Calculated properties

Crystal, Symmetry, Functional, Difference between the maximum and minimum plasma frequencies [eV]
Pb2Al6Mg3C5, P-3m1, r2SCAN+rVV10, 5.65
PdCa2H4, I4/mmm, r2SCAN+rVV10, 1.88
Tl5Ca6F2, I4/mmm, r2SCAN+rVV10, 5.93
TaMgCO, P4/nmm, r2SCAN+rVV10, 5.99
Cu4NaP2, R-3m, r2SCAN+rVV10, 4.95
Tl3CaO, P4/mmm, r2SCAN+rVV10, 7.35